orthorhombic KBePO4 [Pna2_1, no. 33] was studied in r²SCAN, where its density equals 2.72 g/cm³, its energy above competing phases equals -85 meV/atom and its cohesive energy equals 5.47 eV/atom.

cubic Ti-Ta-Os compound TiTaOs2 [Fm-3m, no. 225] was studied in r²SCAN, where its density equals 16.54 g/cm³, its energy above competing phases equals 33 meV/atom, its cohesive energy equals 7.79 eV/atom and its states at Fermi level equals 0.72 per eV per atom.

Within r²SCAN, U5O4S5 [I4/mmm] is found to have a density of 9.02 g/cm³, an energy above competing phases of -19 meV/atom, a cohesive energy of 6.52 eV/atom and a states at Fermi level of 0.66 per eV per atom.

In experiments on GdSI (hexagonal, P-6), the density is 4.98 g/cm³ (X-ray density). orthorhombic GdSI [Pmmn, no. 59] was studied in r²SCAN+rVV10, where its density equals 5.02 g/cm³, its energy above competing phases equals 14 meV/atom and its cohesive energy equals 4.97 eV/atom.

triclinic ordered Hf0.75Ti0.25O2 [P-1, no. 2] was studied in r²SCAN, where its density equals 8.84 g/cm³, its energy above competing phases equals 27 meV/atom and its cohesive energy equals 7.53 eV/atom.

Within r²SCAN, monoclinic Sc4Se2S3 [C2/m, no. 12] is found to have a density of 3.92 g/cm³, an energy above competing phases of 22 meV/atom, a cohesive energy of 5.43 eV/atom and a states at Fermi level of 0.42 per eV per atom.

Within r²SCAN+rVV10, monoclinic Ga(NO2)(NO3)4 [C2, no. 5] is found to have a density of 2.49 g/cm³, an energy above competing phases of -10 meV/atom and a cohesive energy of 3.78 eV/atom.

orthorhombic scandium platinum silicide (ScPtSi) [Pnma, no. 62] was studied in r²SCAN, where its density equals 8.96 g/cm³, its energy above competing phases equals -57 meV/atom, its cohesive energy equals 6.05 eV/atom and its states at Fermi level equals 0.36 per eV per atom.

Within r²SCAN, tetragonal Na-Ni-Zn compound NaNi4Zn8 [I4/mmm, no. 139] is found to have a density of 7.31 g/cm³, an energy above competing phases of 13 meV/atom, a cohesive energy of 2.59 eV/atom and a states at Fermi level of 0.37 per eV per atom.

Within r²SCAN, monoclinic ordered Sr0.5Ca0.5N [C2/m, no. 12] is found to have a density of 3.25 g/cm³, an energy above competing phases of 5 meV/atom and a cohesive energy of 4.15 eV/atom.

Within r²SCAN, orthorhombic NaSi2N3 [Cmc2_1, no. 36] is found to have a density of 3.18 g/cm³, an energy above competing phases of -132 meV/atom and a cohesive energy of 5.35 eV/atom.

Within r²SCAN+rVV10, monoclinic Y6GaSe4S [C2/m, no. 12] is found to have a density of 5.57 g/cm³, an energy above competing phases of 9 meV/atom, a cohesive energy of 5.50 eV/atom and a states at Fermi level of 0.35 per eV per atom.

orthorhombic Tb-Dy-Pd compound TbDy2Pd [Pnma, no. 62] was studied in GGA-PBEsol, where its density equals 9.38 g/cm³ and its states at Fermi level equals 1.05 per eV per atom.

rosiaite-type CaSb2O6 was studied in r²SCAN, where its density equals 5.23 g/cm³, its energy above competing phases equals -78 meV/atom and its cohesive energy equals 4.76 eV/atom.

Within r²SCAN, tetragonal ordered Cd0.2Zn0.8Se [I-4m2, no. 119] is found to have a density of 5.35 g/cm³, an energy above competing phases of 9 meV/atom and a cohesive energy of 2.78 eV/atom.

N2S4O2 [P-1] was studied in r²SCAN+rVV10, where its density equals 2.16 g/cm³, its energy above competing phases equals 298 meV/atom and its cohesive energy equals 3.56 eV/atom.

elpasolite Rb2NaYF6 was studied in r²SCAN, where its density equals 3.83 g/cm³, its energy above competing phases equals 3 meV/atom and its cohesive energy equals 4.78 eV/atom.

As measured, Ag2MoO4 (Fd-3m) has a density of 6.18 g/cm³ (cubic, 298 K). cubic Ag2MoO4 was studied in r²SCAN, where its density equals 6.20 g/cm³, its energy above competing phases equals -24 meV/atom and its cohesive energy equals 4.55 eV/atom.

RbTl2In2 [I4/mmm] was studied in r²SCAN+rVV10, where its density equals 7.44 g/cm³, its energy above competing phases equals 7 meV/atom, its cohesive energy equals 2.32 eV/atom and its states at Fermi level equals 0.41 per eV per atom.

Mg4GeN4 [P-1] was studied in r²SCAN, where its density equals 3.62 g/cm³, its energy above competing phases equals 22 meV/atom and its cohesive energy equals 4.14 eV/atom.

Within r²SCAN+rVV10, orthorhombic Hg2CdTe2S [Imm2, no. 44] is found to have a density of 7.09 g/cm³, an energy above competing phases of 61 meV/atom and a cohesive energy of 2.13 eV/atom.

Within r²SCAN, tetragonal Mn-Pd-Tl compound Mn2Pd9Tl [P4/mmm, no. 123] is found to have a density of 11.42 g/cm³, an energy above competing phases of 12 meV/atom, a cohesive energy of 4.10 eV/atom and a states at Fermi level of 0.71 per eV per atom.

monoclinic Cs2SiS3 [C2/m, no. 12] was studied in r²SCAN, where its density equals 3.20 g/cm³, its energy above competing phases equals -45 meV/atom and its cohesive energy equals 3.82 eV/atom.

Within r²SCAN, pseudobrookite-type Ga2TiO5 is found to have a density of 4.99 g/cm³, an energy above competing phases of 42 meV/atom and a cohesive energy of 5.55 eV/atom.

Within r²SCAN, cubic Pd-Bi compound PdBi3 [Im-3, no. 204] is found to have a density of 10.09 g/cm³, an energy above competing phases of 27 meV/atom, a cohesive energy of 2.86 eV/atom and a states at Fermi level of 0.50 per eV per atom.

η-Zr4Pd2O was studied in r²SCAN+rVV10, where its density equals 8.15 g/cm³, its energy above competing phases equals 2 meV/atom, its cohesive energy equals 6.36 eV/atom and its states at Fermi level equals 0.89 per eV per atom.

Within r²SCAN, triclinic Cu3Mn(BrO3)6 [P-1, no. 2] is found to have a density of 4.28 g/cm³, an energy above competing phases of 354 meV/atom and a cohesive energy of 2.68 eV/atom.

Within r²SCAN+rVV10, triclinic V2P4S13 [P-1, no. 2] is found to have a density of 2.41 g/cm³, an energy above competing phases of -14 meV/atom and a cohesive energy of 3.89 eV/atom.

rhombohedral scandium zirconium nitride (Sc5Zr3N8) [R-3m, no. 166] was studied in r²SCAN+rVV10, where its density equals 5.49 g/cm³, its energy above competing phases equals 3 meV/atom, its cohesive energy equals 7.05 eV/atom and its states at Fermi level equals 0.21 per eV per atom.

Within r²SCAN, L12 ScIn3 is found to have a density of 7.14 g/cm³, an energy above competing phases of -18 meV/atom, a cohesive energy of 3.20 eV/atom and a states at Fermi level of 0.52 per eV per atom.

Within r²SCAN+rVV10, monoclinic Cu2HgGeTe2Se2 [C2, no. 5] is found to have a density of 6.63 g/cm³, an energy above competing phases of 21 meV/atom and a cohesive energy of 3.12 eV/atom.

Within r²SCAN, cubic Mg-Ga compound Mg3Ga [Pm-3m, no. 221] is found to have a density of 2.95 g/cm³, an energy above competing phases of 45 meV/atom, a cohesive energy of 2.07 eV/atom and a states at Fermi level of 0.37 per eV per atom.